DFT results

Compound & Space group & System & Method & Remark & Result \\
\hline
2H-MoSe$_2$ (P63/mmc) with a substitutional S_Se density of 3.2×10²⁰ cm⁻³ (1% of the Se sublattice) & - & layered bulk, neutral dopants in a periodic supercell, undoped r2SCAN+rVV10 lattice parameters, without SOC & LAK on r2SCAN+rVV10 geometries & not checked against measurements & CB group velocity divided by that of the pristine host, corrected for supercell folding and taken at the level one electron per impurity atom would reach 0.99; unfolded conduction-band spectral weight at the Fermi level expected for one electron per dopant 100 %; S character of the conduction band at the Fermi level corresponding to one electron per dopant 0.2 %; percentage contribution of the replaced atom to the undoped conduction band, at the level it would fill to if each dopant gave one electron 0.2 % \\
amorphous Ga-Zn oxide (Ga:Zn = 1:2) & - & Zn atom (bonded to 4 O; to 5 O without the defect; 2.04 Å from the defect) at an O vacancy with one H 3.9 Å away (charge -1; as H on metal; the missing O was bonded to 1 Ga and 3 Zn; the metals nearest to the vacant site are Zn at 1.5 Å, Zn at 1.6 Å, Zn at 1.8 Å, Zn at 2.0 Å and Zn at 3.3 Å) & LAK on r2SCAN geometries & such values missed their lab check; a learned potential made the glass; metals trap two of the electrons, and in HSE06 such forms are almost never as stable as charge +1 & C_Q(⁶⁷Zn) 16.3 MHz \\
amorphous form of Ga$_2$O$_3$ & - & Ga atom (neighbours O at 1.82, 1.84 and 1.87 Å; H at 1.53 Å; nearest metal Ga at 3.05 Å; 1.53 Å from the defect) at an O vacancy holding one H (charge -1; as H on metal; the missing O was bonded to 3 Ga; nearest metals Ga at 1.9 Å, Ga at 1.9 Å, Ga at 2.0 Å, Ga at 2.6 Å and Ga at 3.2 Å) & r2SCAN ΔSCF & not checked against measurements; a learned potential made the glass; metals trap two of the electrons; without the cell's charged background, about 0.2 eV higher per unit of positive charge & Ga 2p XPS binding energy shift vs. the mean over Ga atoms in the defect-free film 0.02 eV \\
OsSi & Pm-3m & free-standing 3.95 nm thick (110) film, 19 atomic layers, 300 K, current along [001] & RPBE on rescaled r2SCAN geometries & not checked against measurements & G$_{ball}$/W 25.4 G₀/nm; ballistic conductance per unit cross-sectional area 0.493 ×10¹⁵ S/m²; bulk-normalized ballistic conductance per area 1.08; CRTA conductivity divided by the bulk value at identical τ 0.821 \\
surface reaction SiH$_4$* → SiH$_3$* + H* over NiSi(111) (Ni/Si termination) at an iPr-amd coverage of 1.3 per nm² & - & 1.54 nm² cell, iPr-amd: N,N'-diisopropylacetamidinate & r2SCAN+rVV10//rev-vdW-DF2 & the same calculation in rev-vdW-DF2 missed its lab check on clean surfaces' barriers; an adsorbed state may be short-lived; no saddle was found on the path; the top lies below the separated reactants or products & activation energy along the proposed path, from the adsorbed reactant -0.20 eV \\
GaN(0001), with NH2 on three in four of the top Ga atoms and NH3 on the rest, after adsorbing 5.7 HF per nm² & - & removal of one surface atom as GaF3(g), 1.05 nm² cell & rev-vdW-DF2//r2SCAN+rVV10 & not checked against measurements; an upper bound; the polar slab has an unscreened field & energy required for removal at the least strongly held site found, any ligands being taken from the surface 5.02 eV \\
reaction Rh(CH2CHCHCH2)(Cp)* → Rh(CH2CHCCH2)(Cp)* + H* on Rh(111) precovered with 5.7 NH per nm² & - & surface cell area 1.57 nm² & harmonic transition-state theory on RPBE//rev-vdW-DF2 & an adsorbate's ring lies on the surface, and has nearly left its metal; an adsorbed state may be short-lived; may be too fast, as any rise to the separated fragments isn't counted; the reactant is unbound in this method, so this means little & log10 of the rate constant of the forward reaction in s⁻¹ at 200 °C -2.0; log10 of the rate constant of the forward reaction in s⁻¹ at 300 °C 0.6; log10 of the rate constant of the forward reaction in s⁻¹ at 400 °C 2.4 \\
short-circuited TaN(111)/Hf$_{0.5}$Zr$_{0.5}$O$_2$(001)/TaN(111) capacitor with a polar Pca2_1 film and Ta-terminated electrodes & - & 8 cation planes thick, ordered alloy, rock-salt TaN strained to fit the film, abrupt single-domain model, polarization counted from cubic fluorite, with 1/2 O removed and 1/2 N added for each outermost cation at its top interface, polarized away from the top interface & RPBE on r2SCAN+rVV10 geometries & not checked against measurements; an electrode reconstructed & electric field across the film thickness (negative when opposing the polarisation) 2.6 MV/cm \\
Sn–O bond cleavage in Sn(CH$_3$)(OH)$_2$-OSn(OH)$_2$CH$_3$ (tin-oxo photoresist cluster model) by NH$_3$ in aqueous solution & - & 3 added explicit waters, c(etchant) = 1 mol/L, via initial addition of the new group to the metal & r2SCAN-D4/SMD//B3LYP-D4 & this method missed its lab check; the metal has fewer neighbors than in many solids, so may react far more easily than its film; the metal may hold too few waters; ωB97M-V's barriers on metals are below measured ones; forms with a further bridge, which can be much lower, were left out & maximum Gibbs energy rise from the reactants or any minimum to a later transition state at 25 °C 28.1 kJ/mol; log10(k$_{Eyring}$/s⁻¹) per bond at 25 °C with 1 mol/L etchant 7.9 \\
TaN (tantalum(III) nitride) & #187 & vacancy-assisted K migration, substitutional on the Ta site, paired with V_Ta & PBEsol on r2SCAN geometries & not checked against measurements; a structure wasn't relaxed in its final electronic state; activation energies built on it missed their lab check & migration barrier within the (001) plane 3.76 eV; upper bound on the 3D migration barrier 4.14 eV; E$_{saddle}$,max (solute hops) − E$_{min}$ (solute–vacancy pair) 0.27 eV \\
ScF$_3$(100) at its fivefold site & - & ligand transfer F* + AlCl(CH3)2 → Cl* + AlF(CH3)2, which hands Cl to a top Sc atom (originally bonded to 5 F; already with 1 Cl in place of as many F), 1.62 nm² surface cell & r2SCAN+rVV10 & this method missed its lab check on barriers; a higher saddle may lie on the way; a lower path may exist; a more strongly bound state lies off this path; other bonds change too; the saddle covers only part of the step; the saddle may be that of another motion & overall energy barrier, desorption included (largest energy rise from any state to any later state) 2.38 eV \\
Si2N2O & Cmc21 & O on N's site, net spin 0 μB at charge +1 and 1 μB at charge 0 & DD-r2SCAN & one charge is never the lowest (negative U) & (+/0) CTL above the VBM 5.46 eV; (+/0) CTL below the CBM 2.59 eV \\
elementary step *SiH$_2$Br$_2$ → *SiH$_2$Br + *Br over Sc/Si-terminated ScSi(010) (lattice parameters ordered c < a < b) & - & - & harmonic transition-state theory on r2SCAN+rVV10//rev-vdW-DF2 & the same calculation in rev-vdW-DF2 missed its lab check on barriers; a bond is so stretched that an adsorbate may be little more than its pieces; it probably has a faster way to split; no saddle was found on the path & base-10 logarithm of the per-site reverse rate constant in s⁻¹ at 300 °C and unit coverages 5.9 \\
interstitial O atom in the vicinity of the a-HfO$_2$/a-In$_2$O$_3$ interface & - & 1.4 Å into amorphous In$_2$O$_3$ from interface 1, bonded to 2 In + 1 O at charge +2 and to 4 In at charge -2, E$_F$ at the VBM of amorphous In$_2$O$_3$, vs O$_2$ molecules & HISS & one site in one model; includes a wider rearrangement of the stack; the defect moves or rebonds away from this site; not converged with the cell's size; its depth differs with its charge; not checked against measurements & formation energy (q = +2) -3.24 eV \\
amorphous In-Ga-O with In:Ga = 1:2 & - & In atom (bonded to 5 O; 3.62 Å from the defect) at an O vacancy holding one H (charge +1; as H on metal; the missing O was bonded to 3 In and 1 Ga; nearest metals Ga at 1.9 Å, In at 2.1 Å, In at 2.3 Å, In at 2.7 Å and In at 3.6 Å) & LAK on r2SCAN geometries & such values missed their lab check, which had only other elements; a learned potential made the glass & ¹¹⁵In NMR quadrupolar coupling parameter C_Q 192 MHz \\
SiH$_4$* on Mo$_3$Si(110) (Si-terminated) with 5.9 I per nm² pre-adsorbed & - & surface cell area 1.35 nm² & optB88-vdW//rev-vdW-DF2 & the same calculation in rev-vdW-DF2 missed its lab check on clean surfaces; it binds differently on the clean surface & ΔE$_{ads}$ relative to the clean surface (positive = weaker adsorption) 1.04 eV \\
amorphous In-Ga oxide (In:Ga = 1:1) & - & In atom (bonded to 5 O; 3.23 Å from the defect) at an O vacancy (charge 0; the missing O was bonded to 3 In and 1 Ga; nearest metals Ga at 1.6 Å, In at 2.1 Å, In at 2.3 Å, In at 2.6 Å and In at 3.2 Å) & LAK on r2SCAN geometries & such values missed their lab check, which had only other elements; a learned potential made the glass & ¹¹⁵In NMR quadrupolar coupling parameter C_Q 190 MHz \\
oxygen vacancy in amorphous indium–gallium–zinc oxide (In:Ga:Zn atomic ratio 5:1:6) & - & 26 sampled electron trap sites, E$_F$ at the CBM & HISS & a learned potential made the glass; not checked against measurements & fraction of sites with stable charge state 0 65 %; fraction of sites with stable charge state +2 35 % \\
monoclinic HfO$_2$ with a fluorinated (001) face carrying bridging fluorine at an areal density of 7.6 nm⁻² & - & surface O atom (bonded to 2 Hf, and to Si of the adsorbate; 0.4 Å below the adsorbate-free surface's top heavy atom) beside intact adsorbed SiF4, surface coverage 0.95 nm⁻² & r2SCAN ΔSCF on r2SCAN+rVV10 geometries & its lab check passed, but had no case like this; one of several forms of this termination; the surface is metastable, as it has a lower form; at best metastable, as a reacted form is lower & O 1s core ionization energy (relative to the vacuum level of the surface with no adsorbate, calibrated using one experimental peak) 537.55 eV; ΔE$_B$(O 1s) relative to the substrate line 1.11 eV; initial-state component of the O 1s binding energy shift with respect to the substrate line 0.24 eV; O 1s core-level shift from the substrate line (final-state part only) 0.87 eV \\
a-In–Ga–Zn–O with cation ratio In:Ga:Zn = 3:2:1 & - & Ga atom (bonded to 4 O at 1.82 to 1.83 Å), sample 5, generated by quenching, no defect introduced & HSE06 on r2SCAN geometries & such values missed their lab check; a learned potential made the glass & ⁷¹Ga quadrupole coupling C_Q (eQV_zz/h) 8.2 MHz \\
AlN(10$\bar{1}$0) terminated by Al–OH and N–H groups (one per surface Al and N, respectively) & - & reaction O-H* + ZnEt2 → O-ZnEt* + C2H6 (first ligand exchange), 0.93 nm² supercell & HSE06-D3(BJ)//r2SCAN+rVV10 & - & calculated thin-slab E$_g$ including surface states prior to reaction 5.86 eV; position of the slab's highest filled level on the vacuum scale prior to the reaction step -7.55 eV; position of the initial slab's lowest empty electronic state relative to E$_{vac}$ -1.69 eV; calculated energy gap of the thin slab including surface states at the reaction's saddle point 4.32 eV; calculated band gap of the thin slab after the reaction step (surface states included, any gas-phase product removed) 4.94 eV; highest occupied level of the slab relative to the vacuum level after the reaction and removal of any gaseous product -6.72 eV \\
cubic diamond (carbon) & - & Be$_{C}$-V$_{C}$ pair, charge -3, spin 1/2, about Cs symmetry, nucleus: C with 3 C at 1.51 to 1.53 Å and 1 Be at 1.78 Å, 2.96 Å from the atom with the most spin, mean of 2 alike & DD-PBE0 on HSE06 geometries & - & ¹³C isotropic hyperfine parameter a$_{iso}$ 42.5 MHz; dipolar ¹³C hyperfine coupling constant T (A∥ = a$_{iso}$ + 2T) 7.49 MHz; spin-up minus spin-down electron count in the atom's Voronoi cell 0.064 electrons \\
shorted MIM capacitor with a wurtzite Al$_{0.67}$Sc$_{0.33}$N(0001) dielectric and W(110) electrodes & - & 8 cation planes thick, ordered alloy with zigzag chains of the rarer cation, bcc W strained to fit the film, abrupt single-domain model, with 1/3 N added for each outermost cation at its top interface, polarized away from the top interface & r2SCAN+rVV10 & not checked against measurements; includes any change in the interface's reconstruction & energy relative to the stoichiometric interface (N$_2$ reference at 0 K, uncorrected) -0.93 eV per N added \\
transition state of the gas-phase addition W((CH3)3CN)2(N(CH3)2)2 + H2 → WH((CH3)3CNH)((CH3)3CN)(N(CH3)2)2 & - & reaction path with spin multiplicity 1 & ωB97X-D3(BJ) & - & absolute frequency of the imaginary mode 1652 cm⁻¹; internuclear distance R(W–H) of the additional bond between the two reactant fragments 1.89 Å; W–H Mayer BO (additional inter-reactant bond) 0.31; sum of Hirshfeld charges on the atoms of the first reactant 0.00 e \\
BN & F-43m & C on N's site next to C on N's site, charge -1, spin 1/2, about C2v symmetry, nucleus: N with 4 B at 1.56 to 1.59 Å, 2.58 Å from the atom with the most spin, mean of 2 alike & DD-PBE0 on HSE06 geometries & - & isotropic part of the nitrogen-14 hyperfine tensor 7.02 MHz; ¹⁴N dipolar HFCC A$_{dip}$ (A∥ = A$_{iso}$ + 2A_dip) 2.15 MHz; ¹⁴N nuclear quadrupole coupling constant 0.19 MHz; spin-up minus spin-down electron count in the atom's Voronoi cell 0.034 electrons \\
α-cristobalite SiO2(101) with 4.9 single silanols per nm² & - & O atom (in C10H10LaO3; bonded to O and C; one of 2 alike) of the adsorbed product of the step O-La(C5H5)2* + O3 → O-La(C5H5)(C5H5O3)* (earlier: LaCp3 binds at O-H and loses Cp as CpH), coverage 0.61 per nm² & r2SCAN+rVV10 & the product may have lower forms & O-O bond distance 1.43 Å; bond distance R(O–C) 1.45 Å; Δz above the uppermost heavy atom of the adsorbate-free surface 1.8 Å \\
a-In–Ga–Zn–O with cation ratio In:Ga:Zn = 1:2:1 & - & O atom (neighbours Ga at 1.85 Å (which has 4 O), Zn at 1.91 Å (4 O), In at 2.18 Å (6 O)), pristine, quenched model 8, 1 eV broadening, energies calibrated against the measured ZnO peak & r2SCAN with half a core hole & such values missed their lab check; a learned potential made the glass & X-ray absorption onset E$_{onset}$ at the O K edge (0.25 Mb criterion) 532.02 eV; E$_{centroid}$ (O K-edge XAS, 528–548 eV) 538.49 eV; O K-edge XANES peak energy (peak 1 of 3) 535.0 eV; O K-edge absorption peak energy (2nd of 3 peaks) 537.6 eV; O K-edge XANES peak position (peak 3 of 3) 540.6 eV \\
Nb$_4$N$_3$ (niobium nitride) & #139 & O$_{i}$, O_N plus the kicked-out N atom, p_H$_2$O = p_H$_2$ = 1 bar, competing compounds not considered & PBEsol on rescaled r2SCAN geometries & not checked against measurements; the lowest interstitial has a host atom off its site, which may take a high barrier to reach; in the undisturbed crystal it would dissolve less, bind to vacancies more strongly and perhaps move faster; beyond the dilute limit, so only a formal value & base-10 logarithm of the solid solubility of oxygen at 100 °C in atoms per matrix atom 1.1; base-10 logarithm of the solid solubility of oxygen at 400 °C in atoms per matrix atom -0.2; base-10 logarithm of the solid solubility of oxygen at 800 °C in atoms per matrix atom -0.6 \\
monoclinic zirconium(IV) oxide & #14 & Si$_{Zr}$, isotropic average, charge-neutral defect, Si displaced from the lattice site after relaxation & HSE06 (partly with r2SCAN force constants) + T-matrix and Boltzmann transport & the same calculation in r2SCAN missed its lab check; the host's anharmonic force constants fit less well than usual & threshold defect concentration (10% decrease in lattice thermal conductivity κ$_{lat}$, 300 K) 3.9e+19 per cm³; threshold defect concentration (50% decrease in lattice thermal conductivity κ$_{lat}$, 300 K) 6.2e+20 per cm³ \\
bilayer of GaSe-type Ga2SSe (Se-Ga-Ga-S from the bottom) on ZrS2 in AbC AccA stacking & - & stacking written from the bottom layer up, anion sites capitalized, lattice mismatch fully accommodated by strain & rev-vdW-DF2 & not checked against measurements & E$_{VBM}$ − E$_{vac}$ (top side) -6.253 eV; CBM vs. vacuum (top surface) -5.641 eV \\
diamond cubic Si & Fd-3m & Ga on Si's site next to Se on Si's site, charge 0, spin 1/2, about C3v symmetry, nucleus: Si with 4 Si at 2.36 Å, 5.83 Å from the atom with the most spin, mean of 6 alike & r2SCAN on HSE06 geometries & probably depends on the cell's size & spin-up minus spin-down electron count in the atom's Voronoi cell 0.008 electrons \\
ZrN (zirconium(III) nitride) & #225 & Ir$_{i}$ & RPBE on r2SCAN geometries & not checked against measurements; it pushes an atom of N off its site & heat of solution of Ir from bulk iridium 8.17 eV \\